Computed values

a free-standing (112) film of 3 cation layers cut from tetragonal (P42/nmc) HfO2, indexed on a 3.6 × 3.6 × 5.2 Å cell, bare, held to its symmetry
functional: HSE06 on r2SCAN+rVV10 geometries
remark: not checked against measurements; keeps its phase only while its symmetry is held; the k-mesh can miss a band edge
ionisation potential averaged over the two faces: 6.68 eV
depth of the conduction band minimum below the vacuum level, averaged over both faces: 1.81 eV
calculated energy band gap (counting any surface states): 4.87 eV

splitting of chemisorbed AlBr2I into adsorbed AlBrI and a bromine adatom on Al-terminated Al3Ta(110)
functional: harmonic transition-state theory on RPBE//rev-vdW-DF2
log10 of the forward rate constant in s⁻¹ at 200 °C: 9.5
log10 of the forward rate constant in s⁻¹ at 300 °C: 10.1
log10 of the forward rate constant in s⁻¹ at 400 °C: 10.4
log10 of the site-normalized backward rate constant in s⁻¹ at unit coverages, 300 °C: 11.5
common logarithm of the reaction probability per molecule striking the surface from the gas at 300 °C: 0.0

Al2Y in Fd-3m, Y monovacancy (V(Y))
functional: DFT (r2SCAN)
remark: not checked against measurements
activation volume for migration: 4.2 Å3
Vineyard prefactor: 1.8 THz
imaginary mode frequency at the transition state (absolute value): 1.7 THz

gas-phase reaction Ag(hfac)(NMe3) → Ag(hfac) + NMe3, hfac: hexafluoroacetylacetonato
functional: ωB97M(2)//PBE0-D3(BJ)
remark: not checked against measurements
bond strength as the dissociation enthalpy at T = 298 K: 120.0 kJ/mol

AlNi3 in Pm-3m, V_Ni–Cl complex, Cl neighboring 4 Ni and 4 Al, vacancy creation included, reference states: Cl2(g) for added Cl, elemental nickel for removed Ni
functional: PBEsol on rescaled r2SCAN geometries
remark: not checked against measurements; run without spin, though r2SCAN would give the crystal moments
heat of solution without zero-point correction: 1.86 eV
heat of solution with the ZPE correction calculated in r2SCAN: 1.89 eV

near-interface oxygen vacancy in a-Al2O3/a-SiO2, at a depth of 3.1 Å in amorphous SiO2 from interface 1, 2-fold coordinated by Si
functional: HISS
remark: one site in one model; includes a wider rearrangement of the stack; the same calculation in HSE06 missed its lab check
effective correlation energy U for defect charge q = +1: -1.25 eV

aqueous-phase scission of the silicon–oxygen bond in SiF3-OSi(OSiH3)3 (a molecular model for SiO2) by the OH⁻ ion, 1 M etchant, 3 more waters treated explicitly, associative channel
functional: PBE0-D3(BJ)/SMD//B3LYP-D4
remark: this method missed its lab check; the change with temperature is unreliable
log₁₀(k_TST/s⁻¹) per bond (80 °C, [etchant] = 1 M): 2.4

elementary step Si2* → 2 Si* on IrAl(110) with mixed Al/Ir termination
functional: optB88-vdW//rev-vdW-DF2
remark: not checked against measurements
reaction energy for separately adsorbed reactants and products: -0.77 eV

adsorbed SiI3 on Sc–Si-terminated ScSi(010) (lattice constants ordered c < a < b)
functional: optB88-vdW//rev-vdW-DF2
remark: the same calculation in rev-vdW-DF2 missed its lab check; the program warned about an electronic state; some starts fell apart, so it may be short-lived
formation energy w.r.t. HI(g) + SiH4(g) + H2(g): -5.22 eV

a-Ga2O3, Ga atom (bonded to 6 O; 3.85 Å from the defect) at an O vacancy holding one H (charge +1; as H on metal; the missing O was bonded to 3 Ga; nearest metals Ga at 1.7 Å, Ga at 2.5 Å, Ga at 2.6 Å, Ga at 3.6 Å and Ga at 3.6 Å)
functional: HSE06 on r2SCAN geometries
remark: such values missed their lab check; a learned potential made the glass; includes a lasting rearrangement of the glass
⁷¹Ga quadrupole coupling C_Q (eQV_zz/h): -19.5 MHz

gas-phase reaction AlH2(OiPr) → AlH + iPrOH
functional: r2SCAN-D4//PBE0-D3(BJ)
remark: not checked against measurements
one-step activation enthalpy at 298 K: 279.2 kJ/mol

O6Re2Sc in P2_1/c, r2SCAN-relaxed structure, b < c < a
functional: r2SCAN with spin–orbit coupling + Boltzmann transport with a constant relaxation time
remark: the same calculation in r2SCAN missed its lab check on Hall coefficients for a constant mean free path; so anisotropic that a polycrystal's value can lie far from the mean
direction-averaged initial slope dρ_H/dB of the ordinary Hall resistivity at 295 K (negative if electron-like): -7.35 ×10⁻¹⁰ m³/C

MgO in Fm-3m, S on O's site, neutral
functional: HSE06 (partly with r2SCAN force constants) + T-matrix
remark: not checked against measurements
frequency of resonant phonon scattering: 6.8 THz

AuGaHf in P-6m2, after r2SCAN structural relaxation
functional: LAK + Boltzmann transport with a constant relaxation time
remark: the same calculation in r2SCAN missed its lab check on Hall coefficients for a constant mean free path; the mean Hall coefficient's sign depends on the scattering that is assumed
295 K ordinary Hall coeff. (low field, B along a, − for electrons, + for holes): 22.2 ×10⁻¹⁰ m³/C
low-field ordinary Hall coeff. (295 K, B ∥ c, n-type negative): 48.9 ×10⁻¹⁰ m³/C
direction-averaged initial slope dρ_H/dB of the ordinary Hall resistivity at 295 K (negative if electron-like): 31.1 ×10⁻¹⁰ m³/C

wurtzite AlN in P63mc, interstitial O, charge 0, atom: N with 1 O at 1.47 Å and 3 Al at 1.84 to 2.00 Å, 1.5 Å from the defect
functional: r2SCAN ΔSCF
remark: such values missed their lab check
N 1s core-level binding energy shift from the defect-free crystal: 1.38 eV
N 1s initial-state CLS vs. defect-free bulk: 1.22 eV
screening contribution to the N 1s binding-energy shift with respect to the pristine crystal: 0.16 eV

transition state of the gas-phase ligand exchange Si(CH3)3(N(CH3)2) + AlH3 → SiH(CH3)2(N(CH3)2) + AlH2(CH3), along the singlet reaction coordinate
functional: ωB97X-D3(BJ)
d(Si–C) of the breaking bond: 2.06 Å
MBO(Si–C) for the breaking bond: 0.78
d(Al–H) of the breaking bond: 2.13 Å
MBO(Al–H) for the breaking bond: 0.17
r_Si–H (forming bond): 1.59 Å
Mayer bond order of the incipient Si···H bond: 0.69

gaseous SiMe2(OSiMe3), name: dimethyl(trimethylsiloxo)silicon
functional: ωB97M-V//ωB97X-D3(BJ)
energy of the relaxed cation relative to the cation at the neutral geometry: -1.33 eV
ΔE for anion relaxation from the neutral equilibrium structure: -0.71 eV

EtNH2 adsorbed on bare cubic TaN(100), distorted, adsorbed as the whole molecule, 0.65 per square nanometre
functional: r2SCAN+rVV10
remark: the thin slab distorts; the surface is metastable, as it has a lower form
sum of the net atomic Bader charges over the adsorbate: 0.05 e
Δφ upon adsorption: -0.53 eV

Co(CH2CHCH2)(CO)2 adsorbed on Co/Si-terminated CoSi(100) precovered with 3.8 CO per nm², 1.56 nm² cell
functional: rev-vdW-DF2
remark: an adsorbed state may be short-lived
Bader net charge Q_ads: -0.70 e
work function shift upon adsorption: -0.02 eV
top harmonic vibrational frequency of the adsorbed species: 3079 cm⁻¹

Zn-Si co-doped h-BN-like AlN (8.33% Zn, 8.33% Si of cation sites), constrained to be planar, in-plane lattice fixed to that of wurtzite (0001) at -3% biaxial strain, one Al40Zn4Si4N48 special quasirandom structure
functional: r2SCAN+rVV10
mean atomic charge of Al from Bader analysis: 2.52 e
mean atomic charge of Zn from Bader analysis: 1.07 e
mean atomic charge of Si from Bader analysis: 3.16 e
mean atomic charge of N from Bader analysis: -2.45 e

gaseous SnMe3(iPr-amd), iPr-amd: N,N'-diisopropylacetamidinato
functional: PBE0-D3(BJ)
minimum Sn-C distance from the central atom to a ligand: 2.142 Å
largest Sn-C separation between central Sn and a ligand C: 2.171 Å
minimum Sn-N distance from the central atom to a ligand: 2.126 Å
largest Sn-N separation between central Sn and a ligand N: 2.541 Å
central Sn atomic charge from intrinsic atomic orbitals: 1.27 e
atoms-in-molecules (AIM) charge of the central Sn atom: 1.80 e

a shorted capacitor of tetragonal (P4mm) PbTiO3 (001) between SrO-ended SrRuO3(001) electrodes, 17 cation planes thick, ending in TiO2, at -2% biaxial strain, cubic perovskite SrRuO3 strained to fit the film, abrupt single-domain model, planes counted from the interface that the polarization points away from
functional: r2SCAN+rVV10
remark: not checked against measurements
layer-resolved density of states at E_F for cation layer 1: 0.0036 per eV per cation
layer-resolved density of states at E_F for cation layer 2: 0.00035 per eV per cation
layer-resolved density of states at E_F for cation layer 3: 5.1e-05 per eV per cation
layer-resolved density of states at E_F for cation layer 4: 1e-05 per eV per cation
layer-resolved density of states at E_F for cation layer 5: 2e-06 per eV per cation
layer-resolved density of states at E_F for cation layer 6: 3.1e-07 per eV per cation

Al3Sc, (332)-oriented surface, L12 structure, unreconstructed, vicinal to (111), lowest-energy edge termination in PBEsol at midway chemical potentials, whose least coordinated atom is Al with 7 neighbours, with 0.33 fewer Sc atoms per period than the crystal and its terraces would have
functional: r2SCAN+rVV10 on rescaled PBEsol geometries
remark: not checked against measurements
vacuum work function: 4.29 eV

NTi in Fm-3m, under uniaxial tension along [210], all other stress components relaxed
functional: DFT (r2SCAN)
remark: past the first instability in r2SCAN
lateral strain in the [001] direction at 12.5% elongation: -2.0 %
lateral strain in the [001] direction at 15% elongation: -2.3 %
lateral strain in the [001] direction at 17.5% elongation: -2.6 %
lateral strain in the [001] direction at 20% elongation: -2.9 %

LaF3(0001) slab, reaction La* + 3 F* + CO(g) → La vacancy + LaF3(CO)(g) at a top La atom (originally bonded to 9 F), 1.33 nm² slab cell
functional: r2SCAN+rVV10
remark: not checked against measurements
overall reaction energy per atom removed: 5.99 eV

the reaction Ti(CH3C(CH2)CH3)(CH3)Cl2* → Ti(CH3)Cl2* + CH3C(CH2)CH3* on Al-terminated Al3Ti(110)
functional: harmonic transition-state theory on RPBE//rev-vdW-DF2
remark: the saddle is mainly another motion than the bond's breaking
log10 of the forward rate constant in s⁻¹ at 200 °C: 4.6
log10 of the forward rate constant in s⁻¹ at 300 °C: 6.0
log10 of the forward rate constant in s⁻¹ at 400 °C: 7.0
log10 of the site-normalized backward rate constant in s⁻¹ at unit coverages, 300 °C: 0.8

gaseous InMe(nBu), name: butyl(methyl)indium
functional: ωB97M-V without VV10//ωB97X-D3(BJ)
remark: not checked against measurements
mean static electronic polarizability volume α′: 17.0 Å3

vacuum-separated ZrO2 (112) slab containing 8 cation planes and constructed from the tetragonal structure (space group P42/nmc), reference cell for hkl: 3.6 × 3.6 × 5.2 Å, adsorbate loading per face: 1 HCl per 37 Å²
functional: one-shot HSE06 on r2SCAN+rVV10 orbitals and geometries
remark: not checked against measurements
energy of the parent bulk crystal relative to the bulk monoclinic (P21/c) phase: 96.6 meV per cation

gaseous AsH2, name: arsenic dihydride
functional: binary-encounter-Bethe (BEB) theory on Hartree-Fock orbitals with an ωB97M-V threshold
remark: not checked against measurements
Maxwellian electron-impact ionization rate coefficient at T_e = 2 eV: 2.4e-16 m³/s
Maxwellian electron-impact ionization rate coefficient at T_e = 3 eV: 1.8e-15 m³/s
Maxwellian electron-impact ionization rate coefficient at T_e = 5 eV: 1e-14 m³/s
Maxwellian electron-impact ionization rate coefficient at T_e = 10 eV: 4.5e-14 m³/s

CoH(PF3)4 adspecies on the Si termination of CoSi2(111)
functional: detailed balance with unit sticking on rev-vdW-DF2
remark: this method missed its lab check on binding energies
lg(k_des/s⁻¹) at T = 200 °C: 12.4
lg(k_des/s⁻¹) at T = 300 °C: 13.2
lg(k_des/s⁻¹) at T = 400 °C: 13.8

gas-phase dissociative ionization e⁻ + BMeCl2 → BMeCl⁺ + Cl + 2 e⁻
functional: ωB97M-V//ωB97X-D3(BJ)
remark: not checked against measurements
thermodynamic threshold (T = 0 K): 11.82 eV

Ga dangling-bond centre with two As and one O neighbours near the interface of Al2O3 and cation-terminated In0.5Ga0.5As(001), 0.5 Å into the In0.5Ga0.5As from interface 1, the upper cation-terminated (001) face of In0.5Ga0.5As against Al2O3, total charge +1, reaction: Ga-H + H in a bond of the channel → bare Ga + H2
functional: DFT (r2SCAN)
remark: one path at one site in one model; the bonds that change differ from those named; the reactants have a lower arrangement; the products have a lower arrangement; only H's modes are counted; not checked against measurements
ΔE_ZPE‡ (forward, H): -0.047 eV
zero-point correction to the forward migration or reaction barrier for ²H: -0.033 eV
ΔE_ZPE,rev (H): -0.024 eV
zero-point energy correction to the reverse barrier for deuterium: -0.017 eV
zero-point vibrational energy (ZPVE) correction to the energy of reaction, with H: -0.022 eV
ZPE(final state) − ZPE(initial state), D isotope: -0.016 eV